Formula; Case; Functional; Remark; Product-state length of the new C-Hf bond [Å]
F-covered amorphous HfO2 (6.7 F atoms/nm²); ligand transfer F* + Ga(CH3)3 → CH3* + GaF(CH3)2, which hands CH3 to a top Hf atom (originally bonded to 5 F and 1 O), 1.19 nm² cell; r2SCAN+rVV10; "one patch of a glass that a learned potential made; the surface is metastable, as it has a lower form"; 2.19